DFT results

Compound & Space group & System & Functional & Result & experimental value \\
\hline
SrB6 & Pm-3m, cubic & - & DFT (PBE) & E_f -0.45 eV atom⁻¹ & formation enthalpy -50.4 kcal/mol (298 K) \\
B3 BeTe & - & +0.75% biaxial strain parallel to (001) & GFN1-xTB (tight binding) & V/N 21.6 Å^3/atom & - \\